{"compound": "InGaP₂(001) covered by HfRu", "method": "r2SCAN with HSE06 band edges", "remark": "this method failed its lab check", "Schottky barrier height for electrons [eV]": 0.76, "Schottky barrier height for holes [eV]": 0.97}
{"compound": "6H-SiC(0001) covered by Nb₄N₅", "method": "r2SCAN with HSE06 band edges", "remark": "this method failed its lab check", "Schottky barrier height for electrons [eV]": 0.94, "Schottky barrier height for holes [eV]": 1.97}
{"compound": "Pm-3m RuAl(100) on P-3m1 Ba5Nb4O15(0001)", "method": "r2SCAN+rVV10 with HSE06 band edges", "remark": "this method failed a lab check: a barrier's change between two metals on one substrate", "Schottky barrier height for electrons [eV]": 0.22, "Schottky barrier height for holes [eV]": 3.88}
{"compound": "Si(111) covered by VSi₂, with interfacial P", "method": "r2SCAN with HSE06 band edges", "remark": "this method failed its lab check", "Schottky barrier height for electrons [eV]": 0.41, "Schottky barrier height for holes [eV]": 0.71}
{"compound": "CdSe(0001̄) covered by Pt₃Si", "method": "r2SCAN with HSE06 band edges", "remark": "this method failed its lab check", "Schottky barrier height for electrons [eV]": 0.31, "Schottky barrier height for holes [eV]": 1.10}
{"compound": "Pnma Ru2Si(001) on P213 RuSi(110)", "method": "r2SCAN+rVV10 with HSE06 band edges", "remark": "this method failed a lab check: a barrier's change between two metals on one substrate", "Schottky barrier height for electrons [eV]": 0.41, "Schottky barrier height for holes [eV]": 0.28}
{"compound": "Pb(111) in contact with Nb₂O₅(111)", "method": "r2SCAN+rVV10 with HSE06 band edges", "Schottky barrier height for electrons [eV]": 0.51}
{"compound": "Ni-doped TiC(111)/4H-SiC(0001) interface (Ni on Ti site)", "system": "3.05×10¹⁴ per cm²", "method": "r2SCAN", "remark": "the cell has a built-in field; a lone dopant may differ; an idealized interface; this method failed its lab check on Si and Ge", "n-type Schottky barrier height [eV]": 0.89, "Schottky barrier height to p-type material, φ_Bp [eV]": 1.71}
{"compound": "Si-site B at the interface of TiSi₂(311) (C54 structure) with silicon (111)", "system": "1.3×10¹⁴ per cm²", "method": "HSE06", "remark": "another sort of site lies lower; a nearly equal site gives another shift; a lone dopant may differ; an idealized interface; the same calculation in r2SCAN failed its lab check", "n-type Schottky barrier height [eV]": 0.56, "Schottky barrier height to p-type material, φ_Bp [eV]": 0.59}
{"compound": "amorphous Si1O1.22N0.52 on Si", "method": "r2SCAN with hybrid band edges", "remark": "a learned potential made the glass; this method failed its lab check", "ΔE_c (Si₁O₁.₂₂N₀.₅₂ relative to Si) [eV]": 2.329, "ΔE_v (hole barrier) [eV]": 3.129}
{"compound": "Co(0001) on Si2N2O(110) (sinoite structure)", "method": "r2SCAN+rVV10 with HSE06 band edges", "Schottky barrier height for electrons [eV]": 4.17}
{"compound": "Si(001) covered by Ta₅Si₃, with interfacial In", "method": "r2SCAN with HSE06 band edges", "remark": "this method failed its lab check", "Schottky barrier height for electrons [eV]": 0.54, "Schottky barrier height for holes [eV]": 0.58}
{"compound": "Ge(001) covered by ScPt₃", "method": "r2SCAN with HSE06 band edges", "remark": "this method failed its lab check", "Schottky barrier height for electrons [eV]": 0.42, "Schottky barrier height for holes [eV]": 0.24}
{"compound": "Pt(110)/ML α-In₂Se₃ (octahedral In down) junction", "method": "r2SCAN+rVV10 with HSE06 band edges", "remark": "this method failed a lab check: a barrier's change between two contacts, against spectra", "Schottky barrier height for electrons [eV]": -0.301, "Schottky barrier height for holes [eV]": 1.839}
{"compound": "Sb₂Se₃(100) (Pnma) covered by Pt₅Se₄(001) (P2₁/c)", "method": "r2SCAN+rVV10 with HSE06 band edges", "remark": "this method failed a lab check: a barrier's change between two metals on one substrate", "Schottky barrier height for electrons [eV]": 0.81, "Schottky barrier height for holes [eV]": 0.53}
{"compound": "AlP(001) covered by NiAs", "method": "r2SCAN with HSE06 band edges", "remark": "this method failed a lab check: a barrier's change between two contacts on one III–V crystal; this method failed a lab check: a barrier's change between two nitrides or other such compounds on Si or Ge", "Schottky barrier height for electrons [eV]": 0.83, "Schottky barrier height for holes [eV]": 1.43}
{"compound": "KNdTe₂(101̄4) (R3̄m) covered by Cr₂AlC(0001) (P6₃/mmc)", "method": "r2SCAN+rVV10 with HSE06 band edges", "remark": "this method failed a lab check: a barrier's change between two metals on one substrate; 4f levels left out", "Schottky barrier height for electrons [eV]": 0.09, "Schottky barrier height for holes [eV]": 1.50}
{"compound": "Mg₂Sn(111) (Fm3̄m) covered by ScAl₃(100) (Pm3̄m)", "method": "r2SCAN+rVV10 with HSE06 band edges", "remark": "this method failed a lab check: a barrier's change between two metals on one substrate", "Schottky barrier height for electrons [eV]": 0.04, "Schottky barrier height for holes [eV]": 0.00}
{"compound": "TaV2 on Si(110)", "method": "r2SCAN with HSE06 band edges", "remark": "this method failed its lab check", "Schottky barrier height for electrons [eV]": 0.40, "Schottky barrier height for holes [eV]": 0.72}
{"compound": "ZnO(101̄0) covered by FeGe", "method": "r2SCAN with HSE06 band edges", "remark": "this method failed its lab check", "Schottky barrier height for electrons [eV]": 0.02, "Schottky barrier height for holes [eV]": 2.48}
{"compound": "RhSi on Si(001), with segregated O", "method": "r2SCAN with HSE06 band edges", "remark": "this method failed its lab check", "Schottky barrier height for electrons [eV]": 0.65, "Schottky barrier height for holes [eV]": 0.47}
{"compound": "a-Y₀.₈Mg₀.₂O₁.₄ gate dielectric on 4H-SiC", "method": "r2SCAN with hybrid band edges", "remark": "a learned potential made the glass; this method failed a lab check: barrier for electrons", "ΔE_c (Y₀.₈Mg₀.₂O₁.₄ relative to 4H-SiC) [eV]": 0.187}
{"compound": "FeS₂(100) (Pa3̄) covered by PrPt₂(100) (Fd3̄m)", "method": "r2SCAN+rVV10 with HSE06 band edges", "remark": "this method failed a lab check: a barrier's change between two metals on one substrate; 4f levels left out", "Schottky barrier height for electrons [eV]": 0.50, "Schottky barrier height for holes [eV]": 1.73}
{"compound": "Pd₃P₂S₈(0001) (P3̄m1) covered by MgPd(111) (Pm3̄m)", "method": "r2SCAN+rVV10 with HSE06 band edges", "remark": "this method failed a lab check: a barrier's change between two metals on one substrate", "Schottky barrier height for electrons [eV]": 0.45, "Schottky barrier height for holes [eV]": 2.07}
{"compound": "CaGa₂As₂(112̄0) (R3̄m) covered by YB₆(110) (Pm3̄m)", "method": "r2SCAN+rVV10 with HSE06 band edges", "remark": "this method failed a lab check: a barrier's change between two metals on one substrate", "Schottky barrier height for electrons [eV]": 0.87, "Schottky barrier height for holes [eV]": -0.47}
{"compound": "TiS₂(0001) (P3̄m1) covered by Ti₂N(110) (P4₂/mnm)", "method": "r2SCAN+rVV10 with HSE06 band edges", "remark": "this method failed a lab check: a barrier's change between two metals on one substrate", "Schottky barrier height for electrons [eV]": 0.23, "Schottky barrier height for holes [eV]": 0.38}
{"compound": "ZrO₂(111̄) (P2₁/c) covered by AuSn₄(010) (Ccce)", "method": "r2SCAN+rVV10 with HSE06 band edges", "remark": "this method failed a lab check: a barrier's change between two metals on one substrate", "Schottky barrier height for electrons [eV]": 1.24, "Schottky barrier height for holes [eV]": 3.97}
{"compound": "Pm-3m Cu3Au(100) on P63/mmc SrCuAs(10-10)", "method": "r2SCAN+rVV10 with HSE06 band edges", "remark": "this method failed a lab check: a barrier's change between two metals on one substrate", "Schottky barrier height for electrons [eV]": 0.57, "Schottky barrier height for holes [eV]": -0.04}
{"compound": "AlP(110) covered by ScZn₁₂", "method": "r2SCAN with HSE06 band edges", "remark": "this method failed its lab check", "Schottky barrier height for electrons [eV]": 0.59, "Schottky barrier height for holes [eV]": 1.66}
{"compound": "MoTe₂(0001) (P6₃/mmc) covered by TiGe₂(111) (Fddd)", "method": "r2SCAN+rVV10 with HSE06 band edges", "remark": "this method failed a lab check: a barrier's change between two metals on one substrate", "Schottky barrier height for electrons [eV]": 0.48, "Schottky barrier height for holes [eV]": 0.73}
{"compound": "Na(110) on BaO-ended BaTiO3(001) (cubic perovskite structure)", "method": "r2SCAN+rVV10 with HSE06 band edges", "Schottky barrier height for electrons [eV]": 0.31}
{"compound": "ScSi on Si(001), with segregated As", "method": "r2SCAN with HSE06 band edges", "remark": "this method failed its lab check", "Schottky barrier height for electrons [eV]": 0.25, "Schottky barrier height for holes [eV]": 0.87}